Computed values

| formula | case | method | remark | result |
|---|---|---|---|---|
| bare Si(100), with buckled dimers (p(2×2)) | surface Si atom (bonded to 3 Si, and to O of the adsorbate; 0.4 Å below the adsorbate-free surface's top heavy atom) beside reacted CF3COOH (split into C2F3O2 (on Si) and H (on Si)), coverage 0.85 per nm² | r2SCAN ΔSCF on r2SCAN+rVV10 geometries | other products may be lower | Si 2p3/2 binding energy (referenced to the vacuum level of the adsorbate-free surface, calibrated to one measured line) 104.85 eV; silicon 2p3/2 core-electron binding energy shift (ΔCEBE) from the same level in the substrate 0.60 eV; Si 2p3/2 CLS in the initial-state approximation, relative to the substrate peak 0.44 eV; final-state term of ΔE$_{B}$(Si 2p3/2) relative to the substrate peak 0.16 eV |
| bare NiSi(010), in the setting Pnma, whose b is the shortest axis | surface Si atom (bonded to 4 Ni and Si, and to C of the adsorbate; 0.2 Å above the adsorbate-free surface's top heavy atom; one of 2 alike) beside reacted InMe3 (split into CH3In (on Ni and Si) and 2 × CH3 (on Si)), coverage 0.89 per nm² | PBEsol ΔSCF on r2SCAN+rVV10 geometries | its lab check passed, but had no case like this; the thin slab distorts; the surface is metastable, as it has a lower form; other products may be lower | BE(Si 2p3/2) relative to the Fermi edge with single-line experimental calibration 99.40 eV; silicon 2p3/2 core-electron binding energy shift (ΔCEBE) from the same level in the substrate -0.36 eV |
| dried amorphous SiO2, with strained, exposed Si and 1.4 free OH per nm² | surface Si atom (bonded to 4 O, and to O of the adsorbate; 1.5 Å below the adsorbate-free surface's top heavy atom) beside intact adsorbed MeOH, coverage 0.69 per nm² | r2SCAN ΔSCF on r2SCAN+rVV10 geometries | its lab check passed, but had no case like this; one small patch, and a learned potential made the glass; the surface is metastable, as it has a lower form | Si 2p3/2 binding energy (referenced to the vacuum level of the adsorbate-free surface, calibrated to one measured line) 109.62 eV; silicon 2p3/2 core-electron binding energy shift (ΔCEBE) from the same level in the substrate 0.80 eV; Si 2p3/2 CLS in the initial-state approximation, relative to the substrate peak 0.95 eV; final-state term of ΔE$_{B}$(Si 2p3/2) relative to the substrate peak -0.15 eV |
| adsorbate-free (111) surface of CoSi$_{2}$ with Si/Co/Si as its top three atomic layers | surface Si atom (bonded to 3 Co and 2 Si, and to O of the adsorbate; 0.1 Å below the adsorbate-free surface's top heavy atom) beside intact adsorbed OH, surface concentration Γ = 0.91 nm⁻² | r2SCAN ΔSCF on r2SCAN+rVV10 geometries | its lab check passed, but had no case like this | BE(Si 2p3/2) relative to the Fermi edge with single-line experimental calibration 99.64 eV; silicon 2p3/2 core-electron binding energy shift (ΔCEBE) from the same level in the substrate 0.25 eV; Si 2p3/2 CLS in the initial-state approximation, relative to the substrate peak 0.21 eV; final-state term of ΔE$_{B}$(Si 2p3/2) relative to the substrate peak 0.04 eV |
| β-Si3N4(0001) with 6.0 NH2 and 6.0 NH per nm² | surface Si atom (bonded to 3 N, and to O of the adsorbate; 1.4 Å below the adsorbate-free surface's top heavy atom) beside reacted butanal (turned into C4H10NO (with NH2 from the slab, on Si)), coverage 0.67 per nm² | HSE06 ΔSCF on r2SCAN+rVV10 geometries | its lab check passed, but had no case like this; other products may be lower | Si 2p3/2 binding energy (referenced to the vacuum level of the adsorbate-free surface, calibrated to one measured line) 105.08 eV; silicon 2p3/2 core-electron binding energy shift (ΔCEBE) from the same level in the substrate 0.40 eV |
| H-covered Ru(0001) (θ = 1 ML, fcc sites) | Si atom (in C9H24NO3Si, which has no bond to the surface; bonded to 3 O and C) of reacted (3-aminopropyl)triethoxysilane (turned into C9H24NO3Si (with H from the slab, with no bond to the surface)), surface concentration Γ = 0.63 nm⁻² | RPBE ΔSCF on r2SCAN+rVV10 geometries | its lab check passed, but had no case like this; other products may be lower; the hole is probably overscreened in this small cell | BE(Si 2p3/2) relative to the Fermi edge with single-line experimental calibration 102.62 eV |